Simulation summary

| crystal | symmetry | functional | result |
|---|---|---|---|
| Ni-Rh-Ir compound NiRh2Ir | P4mm, #99 | r2SCAN meta-GGA | ρλ along the worst axis 5.65 ×10⁻¹⁶ Ω m²; spin polarization of the current -13 % |
| C16H11N4O3Re | P-1, #2 | r2SCAN+rVV10 | 5d-projected electron count per Re site in the occupied bands 5.7; barycentre of the filled part of the Re 5d band referenced to the valence band edge Ev -2.47 eV; 2p-projected electron count per C site in the occupied bands 2.6; barycentre of the filled part of the C 2p band referenced to the valence band edge Ev -5.39 eV; 2p-projected electron count per O site in the occupied bands 4.5; barycentre of the filled part of the O 2p band referenced to the valence band edge Ev -6.02 eV |
| Pt-Ti-Sn compound Pt2TiSn | Cmcm, #63 | r2SCAN meta-GGA | theoretical band gap with SOC 0.00 eV |
| rubidium barium zinc oxide (Rb2BaZn2O4) | C2/m, #12 | r2SCAN meta-GGA | energy above the convex hull 41 meV/atom; atomisation energy per atom 3.74 eV/atom; density ρ 4.86 g/cm3 |
| scandium chromium aluminum carbide (Sc2Cr4Al3C3) | C2/c, #15 | r2SCAN meta-GGA | ρλ along the worst axis 60.8 ×10⁻¹⁶ Ω m² |
| Sc-Mg-Ni compound ScMgNi2 | P4/mmm, #123 | r2SCAN meta-GGA | mean atomic volume 15 Å^3/atom |
| Mg2Pd | I4/mcm | r2SCAN meta-GGA | bulk modulus B 67 GPa |
| Na2SbB3O8 | P2_1/c, #14 | r2SCAN meta-GGA | avg. Bader vol. (Na) 9.1 Å³; avg. Bader vol. (Sb) 8.7 Å³; avg. Bader vol. (B) 1.4 Å³; avg. Bader vol. (O) 15.3 Å³ |
| magnesium ruthenium arsenide (Mg2Ru2As) | P4/mbm, #127 | r2SCAN meta-GGA | unscreened free-electron (Drude) plasma energy 3.35 eV; minimum Drude plasma frequency over polarization directions 2.52 eV; energy of the lowest plasmon mode 12.26 eV; solar absorptivity of the opaque material 48 %; VLT (10 nm film) 21 %; hyperbolic bandwidth 0.14 eV |
| lithium americium oxide (LiAmO2) | Pnma, #62 | r2SCAN meta-GGA | density of electronic states at εF 0.27 per eV per atom |
| Sr2CdNpO6 | P21/c | r2SCAN+U | minimum neptunium–oxygen bond distance d_min 2.06 Å; minimum cadmium–oxygen bond distance d_min 2.29 Å; minimum strontium–oxygen bond distance d_min 2.50 Å |
| barium rhodium arsenide (BaRh4As12) | Im-3, #204 | r2SCAN meta-GGA | elastic tensor component C11 224 GPa; elastic tensor component C12 65.8 GPa; elastic tensor component C44 65.8 GPa |